Simulation summary

According to DD-RSH-CAM, BiSb3S4Se2 (space group Cm) has a calculated band gap of 0.72 eV.
At the LDA level, cubic NSe₂ (space group Im3̄) shows a lowest optical phonon at the zone centre (negative if imaginary) of -59.52 cm⁻¹.
According to HSE06, TaPt2Al (space group P4/mmm) has a lowest optical phonon at the zone centre (negative if imaginary) of 87.11 cm⁻¹.
At the MACE-MPA-0 (machine-learned potential) level, rhombohedral TiMo₂Nb₃C₃ (space group R3) shows a bulk modulus of 234 GPa.